First-principles data

Compound, Case, Functional, Remark, Result
the gas-phase reaction Si2H6 + NH3 → SiH2(SiH3)(NH2) + H2, -, CCSD(T)//PBE0-D3(BJ), not checked against measurements; the barrier from the reactants' complex may be much higher, "enthalpy of activation at 298 K (one step, relative to separated reactants) 170.7 kJ/mol"
the gas-phase reaction RuF3 + NH3 → RuF2(NH2) + HF, -, r²SCAN-D4//PBE0-D3(BJ), not checked against measurements; the saddle lies below the separated products; the reactants first form a complex; the products need a change of spin; the barrier from the reactants' complex may be much higher, "enthalpy of activation at 298 K (one step, relative to separated reactants) -53.6 kJ/mol"
gas-phase reaction MoHCl3(NCMe)2 → MoCl2(NCMe)2 + HCl, NCMe: acetonitrile, CCSD(T)//PBE0-D3(BJ), not checked against measurements; the products need a change of spin, enthalpy of activation at 298 K (one step) 149.4 kJ/mol
the gas-phase reaction ZnMe(NHEt) → ZnMe(NH2) + C2H4, -, CCSD(T)//PBE0-D3(BJ), not checked against measurements, enthalpy of activation at 298 K (one step) 263.7 kJ/mol
gas-phase reaction BiH2(OEt) → BiH2(OH) + C2H4, -, CCSD(T)//PBE0-D3(BJ), not checked against measurements, enthalpy of activation at 298 K (one step) 248.4 kJ/mol
gas-phase reaction In(OtBu)3 → In(OH)(OtBu)2 + Me2C=CH2, -, ωB97M-V//PBE0-D3(BJ), not checked against measurements, "enthalpy of activation at 298 K (one step) 248.6 kJ/mol; ΔG^‡ for one step at 298 K, 1 bar 240 kJ/mol; ΔG^‡ for one step at 500 K, 1 bar 235 kJ/mol; ΔG^‡ for one step at 700 K, 1 bar 229 kJ/mol"
gas-phase reaction SnH3Et → SnH4 + C2H4, -, r²SCAN-D4//PBE0-D3(BJ), not checked against measurements, enthalpy of activation at 298 K (one step) 330.3 kJ/mol
the gas-phase reaction Al(N(CH3)2)2(CH3O) → AlH(N(CH3)2)(CH3O) + CH3NCH2, -, PBE0-D3(BJ), the same calculation in ωB97M-V missed its lab check on main-group barriers; the saddle lies below the separated products, "activation enthalpy at 298 K (one step) 170.7 kJ/mol; transition-state entropy relative to reactants at 298 K and 1 bar, one step -1 J/(mol K)"
gas-phase reaction RuBr3 + NH3 → RuBr2(NH2) + HBr, -, CCSD(T)//PBE0-D3(BJ), not checked against measurements; the program warned about an electronic state; the products need a change of spin; the barrier from the reactants' complex may be much higher, "enthalpy of activation at 298 K (one step, relative to separated reactants) 36.7 kJ/mol"
bimolecular gas-phase addition step CH₃OH + RuOF₄ → Ru(CH₃O)(OH)F₄, -, PBE0-D3(BJ)//ωB97X-D3(BJ), not checked against measurements; spin-contaminated, activation enthalpy ΔH‡ at 298 K for the singlet pathway from isolated reactants 105.0 kJ/mol
the gas-phase reaction PH2(OtBu) → PH + tBuOH, -, CCSD(T)//PBE0-D3(BJ), not checked against measurements; the products need a change of spin, enthalpy of activation at 298 K (one step) 257.6 kJ/mol
gas-phase reaction SiH2(NHtBu)2 → SiH(NHtBu) + tBuNH2, -, r²SCAN-D4//PBE0-D3(BJ), not checked against measurements, enthalpy of activation at 298 K (one step) 273.0 kJ/mol
bimolecular gas-phase addition step H₂ + WO₂Cl₂ → W(OH)₂Cl₂, -, ωB97M-V//ωB97X-D3(BJ), not checked against measurements; strong spin-orbit coupling is left out, activation enthalpy ΔH‡ at 298 K for the singlet pathway from isolated reactants 249.4 kJ/mol
the gas-phase reaction TaEt5 + NH3 → TaEt4(NH2) + C2H6, -, CCSD(T)//PBE0-D3(BJ), not checked against measurements; the barrier from the reactants' complex may be much higher, "enthalpy of activation at 298 K (one step, relative to separated reactants) 39.3 kJ/mol"
the gas-phase ligand exchange SiBr4 + AlCl3 → SiBr3Cl + AlBrCl2, -, CCSD(T)//ωB97X-D3(BJ), "not checked against measurements; its basis overbinds saddles with such heavy atoms, so the barrier is probably too low", activation enthalpy ΔH‡ at 298 K for the singlet pathway from isolated reactants 64.2 kJ/mol
gas-phase reaction SiH2Br2 + NH3 → SiH2Br(NH2) + HBr, -, CCSD(T)//PBE0-D3(BJ), not checked against measurements; the barrier from the reactants' complex may be much higher, "enthalpy of activation at 298 K (one step, relative to separated reactants) 25.0 kJ/mol"
gas-phase abstraction Ir(EtCp)(chd) + OH → Ir(cyclo[CH2CHCHCHCHCH])(EtCp) + H2O, "chd: 1,3-cyclohexadiene", r²SCAN-D4//ωB97X-D3(BJ), "the same calculation in ωB97M-V missed its lab check on activation energies; part of the path wasn't followed, so the barrier may be higher", enthalpy of the doublet transition state relative to the separated reactants at 298 K -69.4 kJ/mol
the gas-phase reaction TaF4(NEtMe) → TaHF4 + MeN=CHMe, -, ωB97M-V//PBE0-D3(BJ), not checked against measurements; the saddle lies below the separated products, "enthalpy of activation at 298 K (one step) 162.9 kJ/mol; ΔG^‡ for one step at 298 K, 1 bar 167 kJ/mol; ΔG^‡ for one step at 500 K, 1 bar 168 kJ/mol; ΔG^‡ for one step at 700 K, 1 bar 169 kJ/mol"
gas-phase reaction Al(CH3CH(CH3)O)(CH3)2 + cyclo[NHSiH2NHSiH2] → Al(NHSiH2NHSiH2CH3)(CH3CH(CH3)O)(CH3), second reactant: a molecular model of a silazane ring of two Si; surface modeled: silicon nitride, PW6B95-D3(BJ)//ωB97X-D3(BJ), not checked against measurements; a structure keeps a stray imaginary mode, activation enthalpy ΔH‡ at 298 K for the singlet pathway from isolated reactants -33.9 kJ/mol
gas-phase ligand exchange between WCl₆ and SiH₂Cl₂ to form WHCl₅ and SiHCl₃, -, PW6B95-D3(BJ)//ωB97X-D3(BJ), not checked against measurements, activation enthalpy ΔH‡ at 298 K for the singlet pathway from isolated reactants 82.7 kJ/mol
gas-phase reaction V(OtBu)4 + NH3 → V(NH2)(OtBu)3 + tBuOH, -, r²SCAN-D4//PBE0-D3(BJ), not checked against measurements; the barrier from the reactants' complex may be much higher, "enthalpy of activation at 298 K (one step, relative to separated reactants) 75.1 kJ/mol"
gas-phase H₂O activation by Ru(CO)₄ through oxidative addition to yield RuH(OH)(CO)₄, -, CCSD(T)//ωB97X-D3(BJ), "the same calculation in ωB97M-V missed its lab check on activation energies; its basis overbinds saddles with such heavy atoms, so the barrier is probably too low", activation enthalpy ΔH‡ at 298 K for the singlet pathway from isolated reactants 79.6 kJ/mol
gas-phase reaction ZnH(OEt) → Zn + EtOH, -, PBE0-D3(BJ), not checked against measurements, "enthalpy of activation at 298 K (one step) 252.6 kJ/mol; STS − S_reactants at 298 K and 1 bar, single step 8 J/(mol K)"
vapor-phase conversion of Ir(acac)(CO)₂ into IrH₂(acac)(CO)₂ by oxidative addition of H₂, acac: acetylacetonate, ωB97M-V//ωB97X-D3(BJ), this method missed its lab check on activation energies, activation enthalpy ΔH‡ at 298 K for the singlet pathway from isolated reactants 94.4 kJ/mol